First-principles data

Task: estimate the HSE result for F on O's site next to O on N's site in Si2N2O (space group Cmc21) (in its lowest form at each charge) (remark: the pair may not be bound; its two charges lie on unlike sites or axes; not checked against measurements).
Answer: transition level above the valence band top at a hydrostatic volume change of -1.5% (+2/0) 2.597 eV, transition level above the valence band top at a hydrostatic volume change of +1.5% (+2/0) 2.574 eV, transition level above the valence band top at -2% biaxial strain in the (001) plane (+2/0) 2.626 eV, transition level above the valence band top at +2% biaxial strain in the (001) plane (+2/0) 2.608 eV, transition level above the valence band top at -1% strain under uniaxial stress along [100] (+2/0) 2.556 eV and transition level above the valence band top at +1% strain under uniaxial stress along [100] (+2/0) 2.601 eV